First-principles data

Al3Mo5 (Imm2) was studied in EAM (force field) (remark: doubtful: it relaxed to a cell whose proportions differ from the given one's by over 8%), where its bulk modulus B equals 154 GPa.
Within DFT-PBEsol, awaruite (Ni3Fe) (+4.5% (111) biaxial strain, out-of-plane dimension fixed) (remark: doubtful) is found to have a ⟨vF⟩ of 3.059 10⁵ m/s.
Within PET-OMat-S (machine-learned potential), TiCoPtAl (F-43m) (uniaxial strain ε = +1.2% along [001]) is found to have a total energy per atom referenced to zero strain of 0.655 meV atom⁻¹ and an applied uniaxial stress (σ > 0 for tension) of 1.082 GPa.
When unstrained CuInTe2 (chalcopyrite, I-42d) is measured, the band gap is 0.95 eV (298 K). copper indium ditelluride (Pmn2_1) (biaxially strained by -3% in the (001) plane) was studied in DFT-HSE06, where its calculated energy gap equals 0.34 eV.
C6H3I2NO3 (P-1) was studied in rVV10, where its formation energy from the elements equals -0.22 eV/atom.
MgCd5Se2Te4 (P3m1) was studied in DFT-r2SCAN, where its single-crystal elastic constant C13 equals 29.65 GPa, its single-crystal elastic constant C33 equals 71.70 GPa, its single-crystal elastic constant C44 equals 11.77 GPa, its Poisson's ratio (Hill) equals 0.354, its polycrystalline P-wave velocity equals 3.409 km/s and its polycrystalline transverse sound velocity equals 1.620 km/s.
Within r²SCAN+D3(BJ), PbLi4P2 (Cmmm) is found to have a calculated energy gap of 0.00 eV.
CuCo5 (Cmmm) (biaxially strained by +0.75% in the (100) plane) was studied in DFT-HSE06 (remark: doubtful: the cells may be in different spin or electronic states, so their differences needn't come from the stated change), where its DOS within ~0.2 eV of EF equals 0.329 states/eV per atom, its spin polarization around the Fermi energy equals -40.36 % and its maximum local spin moment equals 2.087 Bohr magnetons.